First-principles data

ZnBeSe$_{2}$ (space group I$\bar{4}$2d); r²SCAN; density 4.88 g/cm³; energy above competing phases 10 meV/atom; cohesive energy 3.47 eV/atom
ThGeO$_{4}$(100) surface (space group I4$_{1}$/amd); r²SCAN; surface energy 0.86 J/m²
Os$_{2}$TaAl (space group Fm$\bar{3}$m); r²SCAN; volume 14.8 Å³ per atom
Ba$_{8}$AuTa$_{15}$O$_{24}$(PO$_{4}$)$_{16}$ (space group R3); HSE; calculated band gap with spin-orbit coupling 2.95 eV
LiAlO2 (space group P41212); r²SCAN; bulk modulus 101 GPa
W$_{2}$OsRh$_{3}$ (space group Pmn2$_{1}$); r²SCAN; volume 14.4 Å³ per atom
Sr15Co2Sc2Ti6O35 (space group P-1); r²SCAN; volume 12.9 Å³ per atom
BaZn$_{2}$Al$_{2}$N$_{4}$(120) surface (space group P4/m); r²SCAN; surface energy 1.12 J/m²
RbBe$_{2}$I$_{5}$ (space group P31m); r2SCAN+rVV10; calculated band gap 4.06 eV
Mg$_{2}$CdTe$_{3}$(010) surface (space group Cc); r2SCAN+rVV10; surface energy 0.42 J/m²
NdRuSi (space group P4/nmm); r2SCAN+rVV10; shear modulus 51 GPa; Young's modulus 128 GPa
La2Mo3S12 (space group P-421m); HSE; calculated least direct gap 1.69 eV